Computed values

## Au3InSbBi (P21/m), (001) surface, 8.8 Å film
HSE06 results
calculated band-gap energy: 0.00 eV

## Cs₂NbSeCl₅ (I4mm), (100) slab, 3.6 Å thick film
HSE06 results
calculated band-gap energy: 2.95 eV

## Ba2Sr4TiO8 (I4/mmm)
OFR2 results
calculated band-gap energy: 2.58 eV

## SrIrIn₂, slab model of the (001) surface, ~8 Å thick
HSE06 results
calculated band-gap energy: 0.00 eV

## Hg₅S₃Se₂ (C2), (100) slab, 4.7 Å thick film
HSE06 results
calculated band-gap energy: 3.07 eV

## Ir₂CoZn (I-4m2), (100) slab, 3.7 Å thick film
HSE06 results
calculated band-gap energy: 0.00 eV

## Y₄ScSe₄ (I4/m), (110) slab, 18.5 Å thick film
SCAN+rVV10 results
calculated band-gap energy: 0.00 eV

## Rb₂CrCl₄ (rubidium tetrachlorochromate(II)) (I4/mmm), (001) slab, 7.9 Å thick film
HSE06 results
remark: doubtful
calculated band-gap energy: 0.84 eV

## In₄PAs₃ (Pmn2₁), (110) slab, 8.3 Å thick film
HSE06 results
calculated band-gap energy: 1.26 eV

## beta-cobalt pyrophosphate, (110) slab, 10.0 Å thick film
HSE12 results
calculated band-gap energy: 5.54 eV

## InSbSe3 (Cmc21)
r2SCAN+D3(BJ) results
calculated band-gap energy: 0.47 eV
observed: InSbSe3 (α, orthorhombic): band gap = 1.1 eV

## HfCoAl₂, slab model of the (001) surface, slab thickness of about 13 Å, surface indexed in the ordered cell
PBEsol results
calculated band-gap energy: 0.00 eV

## tetragonal CsAgCl₂, (100) slab, 12.4 Å thick film
HSEsol results
calculated band-gap energy: 3.56 eV
observed: CsAgCl2 (Cmcm): optical gap = 4.38 eV (powder, indirect, microcrystals grown with NaCl additive (Na/Ag = 0.5), Tauc plot)

## TiNb5 (Cmmm), (100) surface, 9.2 Å film
HSEsol results
calculated band-gap energy: 0.00 eV

## CdHgTe₂ (P3m1), (11-20) slab, 9.2 Å thick film
r2SCAN results
calculated band-gap energy: 1.48 eV

## Zr₂PdAl (P4/mmm)
r2SCAN+D3(BJ) results
calculated band-gap energy: 0.00 eV

## MgZn3Mo4O16 (C2)
B3PW91 results
calculated band-gap energy: 4.10 eV

## FePt₅ (P-62m), (10-10) slab, 12.4 Å thick film
HSE03 results
calculated band-gap energy: 0.00 eV

## Ca₆PdAu₅ (Cmmm), (010) slab, 15.1 Å thick film
HSE06 results
calculated band-gap energy: 0.00 eV

## NiCuAl2 (Fm-3m), (110) surface, 6.2 Å film
HSE06 results
calculated band-gap energy: 0.00 eV

## HfTiPd₄O₁₂ (C2/m)
SCAN results
calculated band-gap energy: 1.30 eV

## Ti₄CrN₅ (I4/mmm), (001) slab, 10.4 Å thick film
HSE06 results
remark: not the ground state
calculated band-gap energy: 0.00 eV

## CuIn₂PSe₂ (I-4m2), (100) slab, 6.2 Å thick film
PBEsol results
calculated band-gap energy: 0.00 eV

## CsVMo₂O₈ (P-3m1), (10-10) slab, 4.9 Å thick film
HISS results
calculated band-gap energy: 2.82 eV

## Mg₂Pd₂Pt₄B (I4/mmm)
HSE06 results
calculated band-gap energy: 0.00 eV

## Mn3CrPt12 (Im-3m)
PBEsol+DMFT results
calculated band-gap energy: 0.00 eV

## La₄Ti₂Zn₂Bi₃AsO₄ (Fmm2)
PBEsol+DMFT results
calculated band-gap energy: 0.00 eV

## Ni₇GaP₂ (I4/mmm), (100) slab, 3.6 Å thick film
r2SCAN+rVV10 results
calculated band-gap energy: 0.00 eV

## Ga₅As₄Sb (I-4), (100) slab, 4.5 Å thick film
sX-LDA results
calculated band-gap energy: 0.00 eV

## SrAu2ZnSn (I-4m2), (100) surface, 6.6 Å film
HISS results
calculated band-gap energy: 0.00 eV

## In₂Al (Fddd), (010) slab, 9.7 Å thick film
HISS results
calculated band-gap energy: 0.00 eV

## MnFe₂Ni₃ (Amm2), (110) slab, 7.4 Å thick film
HSE06 results
calculated band-gap energy: 0.00 eV